Calculated properties

According to r2SCAN, quasi-harmonic to first order, LaTi4Se8 (C2, #5) has a r²SCAN orientation-averaged coefficient of linear thermal expansion at room temperature of 8.5 10⁻⁶/K, a mean linear CTE (300–1000 K, r2SCAN) of 8.8 10⁻⁶/K, a mode-averaged Grüneisen parameter at room temperature calculated with the r²SCAN functional of 0.731 and a thermal pressure coefficient αK_T at room temperature calculated with r²SCAN of 1.15 MPa/K.